Calculated properties

When an O atom (bonded to 3 In and 1 Ga; 3.12 Å from the defect) at an O vacancy (charge +2; the missing O was bonded to 2 In and 1 Ga; nearest metals In at 1.6 Å, Ga at 2.6 Å, In at 2.6 Å, Ga at 3.1 Å and Ga at 3.6 Å) in amorphous In-Ga oxide (In:Ga = 1:2) is calculated with r2SCAN meta-GGA (remark: not checked against measurements; a learned potential made the glass; includes a lasting rearrangement of the glass; without the cell's charged background, about 0.2 eV higher per unit of positive charge; with the core hole its sign may differ), the initial-state O 1s binding-energy shift (relative to its element's mean in the defect-free film) is 0.25 eV and the initial-state O 1s binding-energy shift (relative to the same atom without the defect) is 0.12 eV.
When the reaction Rh(acac)(cod)* → Rh(cyclo[CH2CH2CHCHCH2CHCHCH])(acac)* + H* on Rh(111) precovered with 15.9 Zn per nm² (1.57 nm² cell, acac: acetylacetonate, cod: 1,5-cyclooctadiene) is calculated with optB88-vdW//rev-vdW-DF2 (remark: the same calculation in rev-vdW-DF2 missed its lab check on clean surfaces' barriers; it binds differently on the clean surface), the energy of the transition state less that on the clean surface, both relative to the gas is 2.37 eV.
We ran binary-encounter-Bethe (BEB) theory on G0W0 levels//ωB97X-D3(BJ) on gaseous MoCl5(py) (name: pentachloro(pyridine)molybdenum) (remark: not checked against measurements) and found that its electron-impact ionization rate coefficient (Maxwellian electrons, kT = 2 eV) is 9.2e-16 m³/s, its electron-impact ionization rate coefficient (Maxwellian electrons, kT = 3 eV) is 7.8e-15 m³/s, its electron-impact ionization rate coefficient (Maxwellian electrons, kT = 5 eV) is 5.1e-14 m³/s and its electron-impact ionization rate coefficient (Maxwellian electrons, kT = 10 eV) is 2.6e-13 m³/s.
When PtF4* scission to PtF3* + F* on Si-terminated PtSi (011) (axis convention b < a < c) precovered by 12.7 Pt nm⁻² (surface cell area 1.58 nm²) is calculated with optB88-vdW//rev-vdW-DF2 (remark: the same calculation in rev-vdW-DF2 missed its lab check on clean surfaces' barriers; the surface itself rearranges; the layer rearranges into a lower form than its reference; an adsorbed state may be short-lived; the layer has a lower arrangement that the search missed; counts from the reactant's rearranged layer; the top may be too high, as its layer is in a higher form than the reactant's; the layer is metastable; the top lies below the separated reactants or products), the activation barrier from the adsorbed reactant is -0.15 eV.
We ran HSE06 hybrid DFT on a Si vacancy near the 4H-SiC/nitrided SiO2 interface, polar faces (3.2 Å into the 4H-SiC from interface 1, the Si face, (0001), of 4H-SiC against nitrided SiO2, at a site bonded to 4 C) (remark: one site in one model; this method missed its lab check) and found that its vertical level above valence band of 4H-SiC (charge -2 to -3) is 3.13 eV, its relaxation energy after the vertical transition (charge -2 to -3) is 0.36 eV, its vertical level above valence band of 4H-SiC (charge -3 to -2) is 2.43 eV, its relaxation energy after the vertical transition (charge -3 to -2) is 0.34 eV and its mass-weighted displacement ΔQ between the charge states (-2/-3) is 0.8 amu^½ Å.
We ran r2SCAN on HSE06 geometries on a technetium dopant on a silicon site (Tc_Si) in beta-silicon nitride (charge -2, spin 1/2, about C1 symmetry, nucleus: N with 2 Si at 1.64 Å and 1 Tc at 2.05 Å, 2.05 Å from the atom with the most spin) (remark: the sign means little, as η is near 1) and found that its quadrupole coupling eQVzz/h of ¹⁴N is -1.05 MHz.
When the removal of one surface atom as GeBr2(g) on Ge(111), with one H on each top Ge atom, after replacing 2.4 H per nm² by Br (1.25 nm² cell) is calculated with HSE06//r2SCAN+rVV10 (remark: not checked against measurements; an upper bound), the removal energy (at the easiest site found, with any ligands taken from the surface) is 4.34 eV.
We ran HSE06//r2SCAN+rVV10 on the reaction HBr(g) → HBr(surface, split or whole) on SrO-terminated (001) surface of tetragonal SrTiO3, bare before adsorbing 2.5 HBr per nm² (1.21 nm² surface cell) (remark: not checked against measurements) and found that its mean reaction energy (from zero up to this coverage) is -2.42 eV and its mean reaction energy (from 0.8 per nm² up to this coverage) is -2.25 eV.
We ran transition-state theory with Eckart tunneling on ωB97M-V//ωB97X-D3(BJ) on the gas-phase protolysis SiH3N(CH3)2 + CH3C(O)OH → SiH2(N(CH3)2)(OC(CH3)(O)) + H2 (remark: this method missed its lab check on rates) and found that its log10 of the reaction probability per collision (100 °C, high-pressure limit) is -16.7, its log10 of the reaction probability per collision (200 °C, high-pressure limit) is -14.6, its log10 of the reaction probability per collision (300 °C, high-pressure limit) is -13.2 and its log10 of the reaction probability per collision (400 °C, high-pressure limit) is -12.2.
When a selenium dopant on an oxygen site (Se_O) in rutile tin dioxide (1×10²⁰ cm⁻³ neutral defects, Se displaced from the lattice site after relaxation) is calculated with r2SCAN + T-matrix and Boltzmann transport (remark: this method missed its lab check), the mean phonon-defect scattering rate (1.5 THz) is 1.8 ns⁻¹, the mean phonon-defect scattering rate (2 THz) is 10 ns⁻¹, the mean phonon-defect scattering rate (3 THz) is 85 ns⁻¹, the mean phonon-defect scattering rate (4 THz) is 70 ns⁻¹, the mean phonon-defect scattering rate (6 THz) is 73 ns⁻¹ and the mean phonon-defect scattering rate (8 THz) is 120 ns⁻¹.
When lithium at an interstitial site complexed with a zinc dopant on a gallium site (Li_i–Zn_Ga) in monoclinic gallium oxide (charge +1, spin 1/2, on the Ga site with 4 O at a mean 1.84 Å, about C1 symmetry, nucleus: Ga with 6 O at 1.92 to 2.08 Å, 2.01 Å from the atom with the most spin) is calculated with PBEsol on HSE06 geometries, the quadrupole coupling eQVzz/h of ⁶⁹Ga is 11.3 MHz and the net spin on the atom (in its Voronoi cell) is -0.004 electrons.
We ran TASK on r2SCAN geometries on GaN (P63mc) with Zr on 6.25% of the Ga sites (2.7×10²¹ cm⁻³) (periodic array of neutral dopants, at the undoped r2SCAN lattice, no spin-orbit coupling) (remark: not checked against measurements; dopant states pin the Fermi level, so the carrier count is an estimate) and found that its mean energy of the third-lowest majority-spin Zr d level in the conduction band (above the valence band edge) is 5.32 eV, its bottom of the third-lowest majority-spin Zr d level in the conduction band (above the valence band edge) is 4.41 eV, its top of the third-lowest majority-spin Zr d level in the conduction band (above the valence band edge) is 6.30 eV, its filling of the third-lowest majority-spin Zr d level in the conduction band is 3 % and its share on Zr of the third-lowest majority-spin Zr d level in the conduction band is 48 %.
We ran r2SCAN meta-GGA on a Zn atom (bonded to 4 O; 2.35 Å from the defect) (the lower in coupling of 2 such) at interstitial H (charge -1; as a hydroxyl; nearest metals Zn at 2.3 Å, Zn at 2.3 Å, Zn at 2.6 Å, In at 2.6 Å and In at 2.6 Å) in amorphous In-Zn oxide (In:Zn = 1:5) (remark: such values missed their lab check; a learned potential made the glass; metals trap two of the electrons, and in HSE06 such forms are almost never as stable as charge +1) and found that its quadrupole coupling C_Q of ⁶⁷Zn is -29.7 MHz and its field-gradient asymmetry η is 0.71.
When the reaction Al* + 3 F* + 3 iPrOH(g) → Al vacancy + Al(OiPr)3(g) + 3 HF(g) at a top Al atom (originally bonded to 5 F) on α-AlF3(01-12) at the pentacoordinated surface site (1.92 nm² surface cell) is calculated with HSE06-D3(BJ)//r2SCAN+rVV10 (remark: r2SCAN+rVV10 missed its lab check on which materials etch), the overall reaction energy per atom removed is 6.62 eV.
We ran r2SCAN+rVV10//rev-vdW-DF2 on the reaction Ir(C2H4)2(Cp)* → Ir(C2H4)(Cp)* + C2H4* on Ir(211) (remark: the same calculation in rev-vdW-DF2 missed its lab check; it probably has a faster way to split; only an estimate, as no saddle converged; further bonds break past the saddle) and found that its energy of the transition state relative to the gas-phase reactant is -5.36 eV.
We ran r2SCAN+rVV10 with HSE06 band edges on an indium dopant on a germanium site (In_Ge) in triclinic ordered GeSe0.75S0.25 in P-1 (chemically ordered alloy, 2i position bonded to 1 sulfur and 2 selenium atoms at 2.53 Å on average, referenced to the pure elemental phases) (remark: not checked against measurements) and found that its formation energy with Fermi level in mid gap is -0.46 eV and its most stable charge with Fermi level in mid gap is -1 e.